Computed values

crystal  symmetry  method  ΔHf [eV/atom]
TiTa3C4  P4/mmm, tetragonal  PBEsol  -0.77